Q: What does r2SCAN+U give for Fe3(AsO4)2(O2)4 [P-1]?
A: The shear modulus is 25.6 GPa, the Young's modulus is 63.7 GPa, the Poisson ratio is 0.24, the density is 3.69 g/cm³, the hydrostatic bulk modulus is 36.0 GPa and the universal anisotropy index is 1.6.

Q: What does r2SCAN+SOC give for MgFeCo [Imma]?
A: The orbital moments (spins along a, Fe) is 0.060 μB and the orbital moments (spins along c, Fe) is 0.059 μB.

Q: What does r2SCAN+SOC give for CoTi3 [No. 63]?
A: The magnetic anisotropy constant is 0.072 MJ/m³ and the magnetic anisotropy energy is 0.028 meV per magnetic atom.

Q: What does r²SCAN give for Mn2RuV3 [No. 123]?
A: The lowest plasmon is 11.77 eV and the width of hyperbolic range is 0.00 eV.

Q: What does r²SCAN give for SrNi2Pt3 [P6/mmm]?
A: The field gradient Vzz (Pt) is -22.8 ×10²¹ V/m² and the field gradient's asymmetry (Pt) is 0.31.

Task: estimate the r²SCAN result for Be2SSe [No. 115].
Answer: refractive indices for light polarised (across c) 2.297 and refractive indices for light polarised (along c) 2.298

Q: What does r²SCAN give for Au4Ti [No. 87] (remark: The state that began with all its spins parallel has moments of quite other sizes, and lies 13 meV per spin above this order in r2SCAN, which is far less than in the model. So its spins don't follow the model, and none of these values can be relied on)?
A: The Neel temperature is 116 K and the fastest magnon speed is 73 km/s.

Task: estimate the r²SCAN result for Ir4MnW3 [No. 139].
Answer: quadrupole coupling size (Ir) 28.3 MHz and highest NQR line (Ir) 15.8 MHz

Q: What does r2SCAN with HSE06 band edges give for interstitial K in scheelite-type potassium pertechnetate (under the most favorable growth conditions for the defect) (remark: further charges may be stable)?
A: The formation energy with Fermi level in mid gap is -0.02 eV.

Task: estimate the r²SCAN result for the 193Ir Mössbauer spectrum of Nb14RhIr [Cmmm].
Answer: quadrupole splitting (Ir) 3.86 mm/s, field gradient Vzz (Ir) 24.6 ×10²¹ V/m² and field gradient's asymmetry (Ir) 0.32

Task: estimate the r2SCAN with HSE06 band edges result for a B substitutional on Zr in ferroelectric orthorhombic zirconium dioxide.
Answer: transition level above valence band (+3/+2) 0.52 eV and transition level below conduction band (+3/+2) 4.97 eV

Task: estimate the r2SCAN with HSE06 band edges result for a Nb substitutional on Zr in F22O2SrZr6 [No. 186] (direct coordinates 0.17 0.83 0.38, Wyckoff symbol 6c) (remark: The perfect crystal gains by a distortion that a defect or a carrier set off in another calculation, so it is probably unstable at 0 K, and these numbers are for the undistorted form).
Answer: unpaired electrons (charge -1) 2